Computed values

compound, symmetry, functional, remark, mean magnitude of the group velocity on the Fermi surface [10⁵ m/s]
AlCuRu2, P4/mmm, MS-PBEl, doubtful, 3.958
IrNiHf2, Fm-3m, HSE, doubtful, 5.103